Compound, Symmetry, Method, Result
Pb4PtRh, "I422, #97", PET-OMat-S (machine-learned potential), shear modulus (VRH average) 18.35 GPa; E_VRH 50.91 GPa; stiffness matrix element C11 103.4 GPa; stiffness matrix element C12 69.76 GPa; stiffness matrix element C13 55.41 GPa; stiffness matrix element C33 110.1 GPa
Sn6Ge3Si5, "P1, #1", DFT-PBE, average DOS within approximately ±0.4 eV of the Fermi level 0.110 states/eV per atom